{"compound": "InGaZnO4 (amorphous, low density, 5.24 g/cm³)", "system": "O atom (bonded to 3 In and 1 Zn; 3.68 Å from the defect) at an O vacancy (charge 0; the missing O was bonded to 1 In, 1 Ga and 1 Zn; nearest metals Ga at 1.5 Å, In at 1.9 Å, Zn at 3.0 Å, Zn at 3.4 Å and Zn at 3.7 Å)", "method": "DFT (r2SCAN)", "remark": "not checked against measurements; a learned potential made the glass; with the core hole its sign may differ", "ΔEB(O 1s, initial state) with respect to the pristine-film O average [eV]": -0.29, "initial-state contribution to the O 1s binding energy shift, referenced to the same atom with no defect present [eV]": -0.01}